First-principles data

F-43m GaAs(110)/F-43m AlAs(110) junction
functional: r2SCAN+rVV10 with HSE06 band edges
valence offset (film less substrate): 0.645 eV
conduction offset (film less substrate): -0.0289 eV
measured: the interface of GaAs with AlAs: valence band offset = 0.45 eV (in size, film, (100) face, epitaxial heterostructure, from AlxGa1-xAs/GaAs studies), conduction band offset = 0.29 eV (AlAs's edge is the higher, 300 K)

R-3 MgPdF6(0001)/P6_3/mmc MoTe2(0001) junction
functional: r2SCAN+rVV10 with HSE06 band edges
valence offset (film less substrate): -3.49 eV
conduction offset (film less substrate): -0.464 eV

F-43m LiZnN(110) on Ia-3 Sc2O3(110)
functional: r2SCAN+rVV10 with HSE06 band edges
valence offset (film less substrate): 2.32 eV
conduction offset (film less substrate): -1.47 eV

F-43m GaAs(110)/P-3m1 CaMg2As2(10-11) junction
functional: r2SCAN+rVV10 with HSE06 band edges
valence offset (film less substrate): -0.0617 eV
conduction offset (film less substrate): -0.598 eV

Pnma Mg2SiO4(100)/Pmc2_1 ScAlN2(100) [wurtzite (11-20)] junction
functional: r2SCAN+rVV10 with HSE06 band edges
valence offset (film less substrate): -3.81 eV
conduction offset (film less substrate): -1.24 eV

P6_3/mmc BN(0001)/R-3 ZnTiO3(0001) junction, coincidence cell 3
functional: r2SCAN+rVV10 with HSE06 band edges
valence offset (film less substrate): 0.356 eV
conduction offset (film less substrate): 1.11 eV

P6_3mc AlN(11-20)/P3_221 SiO2(10-10) junction
functional: r2SCAN+rVV10 with HSE06 band edges
valence offset (film less substrate): 2.52 eV
conduction offset (film less substrate): 0.302 eV

Fm-3m LiCl(100)/Pnma ScAlO3(001) junction
functional: r2SCAN+rVV10 with HSE06 band edges
valence offset (film less substrate): -0.547 eV
conduction offset (film less substrate): 0.811 eV